{"compound": "non-crystalline In-Ga oxide of metal composition In:Ga = 3:1", "system": "O atom (bonded to 4 In; 3.30 Å from the defect) at an O vacancy (charge 0; the missing O was bonded to 3 In and 1 Ga; nearest metals In at 1.5 Å, In at 2.4 Å, Ga at 2.5 Å, In at 2.6 Å and In at 2.8 Å)", "method": "HSE06 on r2SCAN geometries", "remark": "such values missed their lab check; a learned potential made the glass; it may ionize in a larger cell; includes a lasting rearrangement of the glass", "¹⁷O QCC (C_Q) [MHz]": -1.60}
{"compound": "amorphous In-Ga-Zn-O (In:Ga:Zn = 1:2:1)", "system": "O atom (bonded to 3 In and 1 Ga; 3.09 Å from the defect) at an O vacancy holding one H (charge +1; as H on metal; the missing O was bonded to 1 In and 2 Zn; nearest metals Zn at 1.9 Å, In at 1.9 Å, Zn at 1.9 Å, Ga at 3.5 Å and Ga at 3.7 Å)", "method": "HSE06 on r2SCAN geometries", "remark": "such values missed their lab check; a learned potential made the glass; includes a lasting rearrangement of the glass", "¹⁷O QCC (C_Q) [MHz]": 2.50}
{"compound": "amorphous In2O3", "system": "O atom (bonded to 4 In; 2.72 Å from the defect) at interstitial H (charge -1; as a hydroxyl; nearest metals In at 2.4 Å, In at 2.6 Å, In at 2.6 Å, In at 2.9 Å and In at 2.9 Å)", "method": "HSE06 on r2SCAN geometries", "remark": "such values missed their lab check; a learned potential made the glass; it may ionize in a larger cell; metals trap two of the electrons, and in HSE06 such forms are almost never as stable as charge +1; includes a lasting rearrangement of the glass", "¹⁷O QCC (C_Q) [MHz]": 2.89}
{"compound": "amorphous In-Ga-Zn-O (In:Ga:Zn = 2:3:1)", "system": "O atom (bonded to 2 In and 2 Ga; 3.36 Å from the defect) at an O vacancy (charge 0; the missing O was bonded to 1 In, 1 Ga and 2 Zn; nearest metals Ga at 1.3 Å, Zn at 1.8 Å, Zn at 1.9 Å, In at 2.4 Å and In at 3.3 Å)", "method": "r²SCAN", "remark": "such values missed their lab check; a learned potential made the glass; the sign means little, as η is near 1", "¹⁷O QCC (C_Q) [MHz]": 2.26, "EFG tensor asymmetry": 0.93}
{"compound": "non-crystalline Ga-Zn oxide of metal composition Ga:Zn = 2:1", "system": "O atom (neighbours Ga at 1.83 Å (which has 4 O), Ga at 1.85 Å (5 O), Ga at 1.98 Å (4 O); 2.53 Å from the defect) at interstitial H (charge -1; as H on metal; nearest metals Ga at 1.6 Å, Ga at 2.5 Å, Zn at 2.6 Å, Ga at 2.9 Å and Ga at 3.1 Å)", "method": "r²SCAN", "remark": "such values missed their lab check; a learned potential made the glass; usually not the lowest form at this charge", "¹⁷O QCC (C_Q) [MHz]": 6.09, "EFG tensor asymmetry": 0.52}
{"compound": "non-crystalline In-Ga oxide of metal composition In:Ga = 1:1", "system": "O atom (bonded to 1 In and 2 Ga at 1.87 to 2.17 Å), non-defective cell, melt-quench realization 7", "method": "HSE06 on r2SCAN geometries", "remark": "such values missed their lab check; a learned potential made the glass", "¹⁷O QCC (C_Q) [MHz]": -4.01}
{"compound": "non-crystalline In-Zn oxide of metal composition In:Zn = 1:2", "system": "O atom (neighbours Zn at 1.93 Å (which has 4 O), Zn at 2.01 Å (5 O), Zn at 2.10 Å (4 O), In at 2.14 Å (5 O); 2.03 Å from the defect) at an O vacancy (charge +2; the missing O was bonded to 2 In and 2 Zn; nearest metals In at 2.4 Å, In at 2.4 Å, Zn at 2.5 Å, Zn at 2.5 Å and Zn at 2.8 Å)", "method": "LAK on r2SCAN geometries", "remark": "such values missed their lab check; a learned potential made the glass; includes a lasting rearrangement of the glass", "¹⁷O QCC (C_Q) [MHz]": 3.06, "EFG tensor asymmetry": 0.80}
{"compound": "non-crystalline Ga-Zn oxide of metal composition Ga:Zn = 5:1", "system": "O atom (bonded to 2 Ga and 1 Zn; 3.40 Å from the defect) at an O vacancy holding two H (charge +2; as one H on metal and a hydroxyl; the missing O was bonded to 3 Ga; nearest metals Ga at 1.9 Å, Ga at 2.0 Å, Ga at 2.1 Å, Zn at 3.0 Å and Ga at 3.1 Å)", "method": "LAK on r2SCAN geometries", "remark": "such values missed their lab check; a learned potential made the glass; the sign means little, as η is near 1", "¹⁷O QCC (C_Q) [MHz]": 3.77}